Calculated properties

We ran PW6B95-D3(BJ)//ωB97X-D3(BJ) on gaseous Ru((CH3)3CNH)F4 and found that its energy of the quartet relative to the doublet is 31.3 kJ/mol.